| formula | space group | case | method | remark | threshold defect concentration (lowering the lattice thermal conductivity at 300 K by 10%) [cm⁻³] | threshold defect concentration (lowering the lattice thermal conductivity at 300 K by 50%) [cm⁻³] |
|---|---|---|---|---|---|---|
| 3C-SiC | F-43m | Y on C's site, charge +3, Y relaxed off the site, no free-carrier scattering | PBEsol (partly with r2SCAN force constants) + T-matrix and Boltzmann transport | the same calculation in r2SCAN missed its lab check on dopants that give free carriers; the defect's scattering is probably a little low; may not be converged in the phonon mesh; from a small supercell, whose images affect the defect strongly | 1.7e+18 | 2.6e+19 |